Calculated properties

Compound, Symmetry, System, Functional, Remark, Result
monoclinic In₂Se₂BrI, Cm, -, rVV10, doubtful: it relaxed to a cell whose proportions differ from the given one's by over 8%, direction-averaged hole mass mh (harmonic mean) 0.395 m_0; Voigt–Reuss–Hill shear modulus 7.16 GPa; Hill-averaged Young's modulus 19.15 GPa; VRH Poisson's ratio 0.337
tetragonal Hg₃BeTe₄, I4̄2m, -, GGA-PBEsol, -, formation energy from the elements -0.18 eV/atom
cubic carbon diselenide, Pa3̄, -, HSE06+D3, -, computed band gap Eg 3.55 eV
Ba2Cd2Au4ZnAg, C222, -, r²SCAN, -, average DOS within approximately ±0.4 eV of the Fermi level 0.396 states/eV per atom; Voigt–Reuss–Hill shear modulus 12.56 GPa; Hill-averaged Young's modulus 35.20 GPa; highest phonon frequency at q = 0 for the cell used in the calculation 138.2 cm^-1; VRH Poisson's ratio 0.401; vL (polycrystal) 2.780 km s⁻¹
hexagonal Si₅C, P6̄m2, -3% uniaxial strain along [1-100], GGA-PBEsol, without LO-TO splitting, highest optical phonon frequency at Γ 718 cm^-1
monoclinic CoFe₂B₂, P2/m, -, MGGAC, -, net magnetic moment μ 1.39 μ_B/atom
monoclinic Zr₂P₂O, C2/m, "-3% biaxial strain in the (100) plane, other dimensions held", GGA-PBEsol, -, lowest Γ-point phonon frequency excluding acoustic modes (imaginary reported as negative) 114.3 cm^-1
orthorhombic NbRbS₃, Amm2, -, PET-OMAD-S (machine-learned potential), without LO-TO splitting, highest optical phonon frequency at Γ 404 cm^-1
Mg5S4Te, I-4m2, +1.5% biaxial strain in the (001) plane, SevenNet-0 (machine-learned potential), -, lowest Γ-point phonon frequency excluding acoustic modes (imaginary reported as negative) 53.64 cm^-1
tetragonal CuAgZr₂, P4mm, on the lattice of Ti2AgCu, GGA-PBEsol, -, ab-plane electron-phonon resistivity at 300 K 12.35 micro-ohm cm; c-axis ρe-ph at 300 K 12.41 micro-ohm cm; EPC constant λ 0.325; electron MFP at 300 K 8.914 nm
orthorhombic FeCoB₂, Amm2, -, GGA-PBEsol, -, bulk modulus B0 314 GPa
monoclinic NiMnTe₄, P2/m, -, r2SCAN+rVV10, -, average DOS within approximately ±0.4 eV of the Fermi level 0.469 states/eV per atom; electron spin polarization in an energy window around EF 27.01 %; highest phonon frequency at q = 0 for the cell used in the calculation 230.4 cm^-1; largest atomic spin magnetic moment 3.719 Bohr magnetons